DD-PBE0 on HSE06 geometries gives Mg_Sn in rutile SnO2 (charge 0, spin 1, about C2v symmetry, nucleus: Sn with 6 O at 2.01 to 2.08 Å, 4.68 Å from the atom with the most spin, mean of 2 alike) (remark: the isotropic part lacks core polarization) a ¹¹⁹Sn isotropic hyperfine parameter of 7.95 MHz and an anisotropic ¹¹⁹Sn hyperfine coupling constant b (A∥ = a + 2b) of 0.13 MHz.